crystal & space group & case & functional & remark & result \\
\hline
Fe$_7$Co$_5$Pd$_2$ & P4/mmm & point defect Ir$_{Co}$ (13-fold site), 20% Ir doping & HSE06 & doubtful: it relaxed to a cell whose proportions differ from the given one's by over 8% & density of states within about 0.4 eV of the Fermi level 0.303 states/eV per atom; spin polarisation near the Fermi level -27.49 %; net spin moment of the cell 32.52 μB; largest spin moment on one atom 3.678 μB \\
YNb$_2$Al$_4$ & I4/mmm & point defect W$_{Nb}$, substitution level 1/8 & LDA & - & density of states within about 0.4 eV of the Fermi level 0.558 states/eV per atom \\
SnGeTe$_2$ & R3m & - & PET-OMat-S (machine-learned potential) & doubtful: it includes the strain energy of another functional's geometry & energy of formation -0.2 eV per atom \\
Mg$_3$YNi$_8$ & R3m & point defect Ca$_{Mg}$ (next to 4 Mg and 12 Ni), substitution level 1/12 & vdW-DF & - & density of states within about 0.4 eV of the Fermi level 0.915 states/eV per atom \\
Mg$_4$Pt$_3$ (0001) & R$\bar{3}$m & thickness t = 7.1 Å & r2SCAN+SOC & - & surface energy 1.0 J/m² \\
Sr$_2$ScO$_3$Cl (100) & P4/nmm & thickness t = 8.1 Å & PBEsol & - & ionization potential 5.0 eV \\
Mg$_2$ZrO$_4$ (010) & C2/m & thickness t = 6.6 Å & MVS & - & ionization potential 5.6 eV \\
Ga$_2$Al$_5$P$_4$Sb$_3$ & R3m & - & LDA & - & theoretical gap between filled and empty levels 0.000 eV \\